According to G0W0 from r2SCAN, with r2SCAN's spin-orbit correction, monoclinic zinc diarsenide (wavelength: 850, thickness: 600, diameter: 5, bias: 1.2, gap: G0W0, bands: hse06) has a calculated bandgap of the photodiode absorber of 0.99 eV.
At the HSE06, with r2SCAN's spin-orbit correction level, PdSiS₃ (space group C2/m, #12) (wavelength: 443, thickness: 2000, diameter: 50, bias: 3, gap: HSE06, bands: semilocal) shows a calculated bandgap of the photodiode absorber of 2.33 eV.
According to HSE06, with r2SCAN's spin-orbit correction, stannous oxide (space group P2₁2₁2₁, #19) (wavelength: 580, thickness: 500, diameter: 5, bias: 0, gap: HSE06, bands: semilocal) has a calculated bandgap of the photodiode absorber of 1.24 eV.
At the HSE06, with r2SCAN's spin-orbit correction level, ferroelectric barium monoaluminate (wavelength: 160, thickness: 2000, diameter: 50, bias: 3, gap: HSE06, bands: semilocal) shows a calculated bandgap of the photodiode absorber of 5.80 eV.
At the HSE06, with r2SCAN's spin-orbit correction level, CaAs₂O₆ (space group Pnma, #62) (wavelength: 193, thickness: 2000, diameter: 80, bias: 5, gap: HSE06, bands: semilocal) shows a calculated bandgap of the photodiode absorber of 3.49 eV.
According to HSE06, with r2SCAN's spin-orbit correction, Te₂Se (space group C2, #5) (wavelength: 940, thickness: 600, diameter: 5, bias: 1.2, gap: HSE06, bands: hse06) has a calculated bandgap of the photodiode absorber of 0.73 eV.
According to HSE06, with r2SCAN's spin-orbit correction, CdZn₂Ge₃As₂P₄ (space group I-42d, #122) (wavelength: 670, thickness: 2000, diameter: 20, bias: 3, gap: HSE06, bands: semilocal) has a calculated bandgap of the photodiode absorber of 1.56 eV.
According to HSE06, with r2SCAN's spin-orbit correction, alpha-GeSe (space group Pnma) (wavelength: 580, thickness: 500, diameter: 5, bias: 0, gap: HSE06, bands: semilocal) has a calculated bandgap of the photodiode absorber of 1.41 eV.